Calculated properties

Q: What does transition-state theory on optB88-vdW//r²SCAN+rVV10 give for the reaction [C2H3O2]* + Ru(C6H6)(chd) → [C2H3O2]Ru(C6H6)* + chd (Ru(C6H6)(chd) = (benzene)(1,3-cyclohexadiene)ruthenium) at a full inhibitor layer of acetic acid (bound by AcOH + OH* → C2H3O2* + H2O; 3.4 per nm²) on amorphous SiO2 with 4.1 OH per 100 Å² of surface (cell footprint 1.45 nm², gas pressure set to 10 Pa) (remark: not checked against measurements; from a constrained structure, not a true saddle; one patch of a glass that a learned potential made; the products lie above the transition state; the slab has a lower form; with estimated vibrations)?
A: The log10 of the rate constant of the reaction from the adsorbed state in s⁻¹ (250 °C) is -15.0.